First-principles data

| Crystal | System | Method | Remark | Result |
|---|---|---|---|---|
| β-Si3N4(0001) with 6.0 NH2 and 6.0 NH per nm² | reaction N-Zr(NMe2)3* + NH3 → N-Zr(NH2)(NMe2)2* + HNMe2 (co-reactant's ligand exchange; following N-H* + Zr(NMe2)4 → N-Zr(NMe2)3* + HNMe2; the grafted Zr is bonded to one NH and one NH2 of the surface), 1.50 nm² cell | transition-state theory on HSE06-D3(BJ)//r²SCAN+rVV10 | r2SCAN+rVV10 missed its lab check on barriers | base-10 logarithm of the per-site rate (s⁻¹, per free site) of barrier crossing from the gas at 1 Torr and 100 °C -2.7; base-10 logarithm of the per-site rate (s⁻¹, per free site) of barrier crossing from the gas at 1 Torr and 200 °C -1.9; base-10 logarithm of the per-site rate (s⁻¹, per free site) of barrier crossing from the gas at 1 Torr and 300 °C -1.3; base-10 logarithm of the per-site rate (s⁻¹, per free site) of barrier crossing from the gas at 1 Torr and 400 °C -0.9; log k (base 10, s⁻¹) referenced to the adsorbed state, T = 100 °C -0.4; log k (base 10, s⁻¹) referenced to the adsorbed state, T = 200 °C 2.2 |
| α-cristobalite SiO2(101) with 4.9 single Si-OH groups per nm² | reaction O-W(NtBu)2(NMe2)* + O3 → O-W(NtBu)2(NMeCH2-OOOH)* (oxidant's insertion; following O-H* + W(NtBu)2(NMe2)2 → O-W(NtBu)2(NMe2)* + HNMe2; the grafted W is bonded to one O of the surface), lateral cell area of 1.63 nm² | transition-state theory on r²SCAN+rVV10 | not checked against measurements; a higher saddle may lie on the way; a lower path may exist; one determinant describes ozone poorly | base-10 logarithm of the per-site rate (s⁻¹, per free site) of barrier crossing from the gas at 1 Torr and 300 °C 4.7; base-10 logarithm of the per-site rate (s⁻¹, per free site) of barrier crossing from the gas at 1 Torr and 400 °C 4.3 |